DFT results

BeGa2Se4 (space group I-4) / DD-r2SCANH with spin-orbit coupling / excess of the least direct gap over the band gap by DD-r2SCANH 0.00 eV
AgLa3Sb2Te2 (space group Cc), neutral v_{Ag}, Ag-rich / r2SCAN+rVV10 / defect formation energy 0.04 eV
chromium aluminum carbide MAX phase (space group P6_3/mmc) / GGA-PBEsol / energy of formation -0.23 eV per atom
Ni2RhTi (space group P4/mmm) / r²SCAN / net moment 0.18 μB per atom
CsZr6Te2 (space group I4/mmm) / GGA-PBEsol / energy of formation -0.48 eV per atom
AgCl6Rb2Tb (space group P2_1/c), treated as non-magnetic / r2SCAN+rVV10 (remark: 4f levels left out) / calculated band gap 4.21 eV
K2O3Sn2 (100) surface (space group P4_2/nnm) / r²SCAN / surface energy 0.51 J/m²
As4CsRu4Sr (010) surface (space group Cmmm) / r²SCAN / work function 1.61 eV
Mg2N8Ta2W3 (space group Cmcm) / r²SCAN / energy of formation -1.07 eV per atom
Ga2NdO6Sm (space group P2_1/m) / r²SCAN / volume 11.5 Å³ per atom
Ag71Al8Ni (space group Pm) / r²SCAN / net moment 0.00 μB per atom
Hg4SiTe6 (space group P213) / r2SCAN+rVV10 / calculated band gap 0.13 eV
Ba2ZnWO6 (space group R-3m) / HSE / calculated band gap 4.52 eV
MgPt3 (space group Pm-3m), compare: mixture / GGA-PBEsol / band gap in PBEsol 0.00 eV
Ga2S5Zn2 (space group C2), P_{S} / the study of a defect (r2SCAN, along one configuration coordinate) / room-temperature width of the acceptor's emission band 0.43 eV / defect's Huang-Rhys factor 23.3
KN5Ta2W2 (space group P-6m2) / GGA-PBEsol / net moment 0.00 μB per atom
C6Pb5Zr8 (space group P-6m2) / r²SCAN / energy of formation -0.76 eV per atom
AcGeSn (151) surface (space group Cmcm) / r²SCAN / work function 3.01 eV
Y2S3 (yttrium(III) sulfide) (space group R-3m) / r2SCAN+D4 / density 3.55 g/cm³ / energy above competing phases 103 meV/atom [experiment: Y2S3 (monoclinic, P21/m): density = 3.87 g/cm³ (theoretical density)]
CoKMnTe2 (space group Cc) / r²SCAN / density 4.96 g/cm³ / energy above competing phases 100 meV/atom / cohesive energy 3.28 eV/atom
TlSbO3 (space group Fd-3m) / r²SCAN / density 8.30 g/cm³ / energy above competing phases 75 meV/atom / cohesive energy 3.92 eV/atom
Nb3Ge (niobium-germanium) (space group P4_2/n), neutral v_{Ge}, Ge-rich / r²SCAN / defect formation energy 3.92 eV
Nb3SbTe3Se2 (space group Cm) / rev-vdW-DF2 / density 7.10 g/cm³ / energy above competing phases 86 meV/atom / states at Fermi level 0.48 per eV per atom
KPt6Y2 (space group P-3m1) / r²SCAN / volume 19.1 Å³ per atom
Sr4YBi2AlO12 (space group P-1) / r2SCAN+rVV10 / density 6.57 g/cm³ / energy above competing phases 35 meV/atom / cohesive energy 5.37 eV/atom
Gd3RuO7 (space group Cmcm) / HSE / calculated band gap 2.16 eV
Al7As9Ga2 (space group P6_3cm), v_{Ga} / the study of a defect (r2SCAN+rVV10, against HSE06's band edges, with one trapped carrier's self-interaction removed) / defect's formation energy in mid-gap, under the growth that favours it 2.45 eV
HgMg5Pt6 (001) surface (space group P4/mmm) / r²SCAN / adsorption energy of whole H2S in r2SCAN -0.27 eV
AsGa2Ge9Ta6 (space group C2) / DFT-LDA / shear modulus 119 GPa / Young's modulus 291 GPa
Ag2MoO5 (space group P-1) / r2SCANh / net moment 0.00 μB per atom
Ge6NiSc2 (130) surface (space group Cmmm), treated as non-magnetic / r²SCAN / surface energy 1.05 J/m²
Lu2CuAl3 (space group R-3m) / r²SCAN / volume 18.2 Å³ per atom